DFT results

Q: What does PBEsol give for In₂NbVO₈ (P2) (remark: doubtful: the cell and its end members may not have kept one structure)?
A: The E_mix (ref. InNbO₄ and InVO₄, both P2/c) is 7.028 meV/atom.